D022 titanium trialuminide in No. 139 was studied in GGA-PBEsol, where its electron-phonon resistivity at 300 K equals 10 μΩ-cm. As measured, TiAl3 (I4/mmm) has a resistivity of 20 μΩ cm (film, approximate value).
Within GGA-PBEsol, YS (yttrium monosulphide) in No. 225 (lattice fixed to that of YSe) (remark: doubtful) is found to have an electron-phonon resistivity at 300 K of 78 μΩ-cm.